* clean TiN(100) slab, C atom (in C3H10NSi; bonded to 3 H and Si; one of 3 alike) of the adsorbed product of the step SiMe3(NHSiMe3) → SiMe3* + NHSiMe3*, surface coverage 0.86 nm⁻²: RPBE ΔSCF on r2SCAN+rVV10 geometries (remark: its lab check passed, but had no case like this; the program warned about the relaxation's electronic state; the product may have lower forms; the hole is probably overscreened in this small cell; a charge-transfer final state, so the main line may lie higher) core-level C 1s binding energy (from the Fermi level, calibrated to one measured line) 285.38 eV
* a-InGaZnO (In:Ga:Zn = 1:4:1), Zn atom (neighbours O at 1.91, 1.96 and 2.04 Å; H at 1.72 Å; nearest metal Zn at 2.76 Å; 1.72 Å from the defect) at an O vacancy holding two H (charge 0; as two H on metals; the missing O was bonded to 1 In, 1 Ga and 2 Zn; nearest metals Zn at 1.9 Å, Zn at 2.0 Å, In at 2.2 Å, Ga at 2.3 Å and Ga at 3.6 Å): r2SCAN ΔSCF (remark: not checked against measurements; a learned potential made the glass; includes a lasting rearrangement of the glass) core-level Zn 2p binding-energy shift (relative to its element's mean in the defect-free film) 0.55 eV
* the reaction SiCl3N(CH3)2* → SiCl2N(CH3)2* + Cl* on Si/Ti-terminated Ti5Si3(0001): RPBE//rev-vdW-DF2 (remark: the program warned about an electronic state; the saddle is mainly another motion than the bond's breaking; the reactant is unbound in this method, so this means little; the top lies below the separated reactants or products) activation barrier from the adsorbed reactant -0.20 eV
* gas-phase dissociative ionization e⁻ + Ga(OH)(Me-amd)2 → Ga(OH)(Me-amd)⁺ + Me-amd + 2 e⁻, Me-amd: N,N'-dimethylacetamidinato: r2SCAN-D4//ωB97X-D3(BJ) (remark: not checked against measurements) thermochemical threshold energy at 0 K 9.32 eV